* zirconium titanium arsenide (Zr3Ti4As4) (Immm), neutral antisite Ti on the As sublattice (9-fold site), 33-atom supercell, referenced to the pure elements: r2SCAN meta-GGA ΔEf 3.63 eV
* copper cadmium gallium telluride (CuCd2GaTe4) (I-42m): GGA-PBEsol hole effective mass mh* harmonically averaged over directions 0.095 m_e